DFT results

When Rh6NbZr in No. 225 is calculated with anisotropic Eliashberg theory in r2SCAN, the superconducting temperature by anisotropic Eliashberg theory in r2SCAN is 0.0 K. We ran anisotropic Eliashberg theory in r2SCAN on InSm3N in No. 221 and found that its superconducting temperature by anisotropic Eliashberg theory in r2SCAN is 0.0 K. We ran anisotropic Eliashberg theory in r2SCAN on PdRhLaGe2 in No. 129 and found that its superconducting temperature by anisotropic Eliashberg theory in r2SCAN is 3.8 K. When MgSc2O in No. 166 is calculated with anisotropic Eliashberg theory in r2SCAN, the superconducting temperature by anisotropic Eliashberg theory in r2SCAN is 1.0 K. When Au3Ag2Ba3 in No. 63 is calculated with anisotropic Eliashberg theory in r2SCAN, the superconducting temperature by anisotropic Eliashberg theory in r2SCAN is 0.0 K. When Ga5Pt3Y2 in No. 36 is calculated with anisotropic Eliashberg theory in r2SCAN, the superconducting temperature by anisotropic Eliashberg theory in r2SCAN is 1.4 K. When Ho5S7 in No. 12 is calculated with anisotropic Eliashberg theory in r2SCAN, the superconducting temperature by anisotropic Eliashberg theory in r2SCAN is 0.0 K. We ran anisotropic Eliashberg theory in r2SCAN on GaSrGe in No. 194 and found that its superconducting temperature by anisotropic Eliashberg theory in r2SCAN is 3.7 K.